First-principles data

1. gallium mononitride (GaN), Al_{Ga}-Zn_{Ga} pair, charge 0, spin 1/2, about C1 symmetry, nucleus: Ga with 4 N at 1.93 to 1.96 Å, 1.95 Å from the atom with the most spin, the highest in isotropic coupling's size of 3 such: HSE06 quadrupole coupling eQVzz/h of ⁶⁹Ga 13.3 MHz, field-gradient asymmetry η 0.39, net spin on the atom (in its Voronoi cell) -0.006 electrons, net s spin on the atom (in its PAW sphere) -0.005 electrons, net p spin on the atom (in its PAW sphere) -0.008 electrons, net d spin on the atom (in its PAW sphere) 0.008 electrons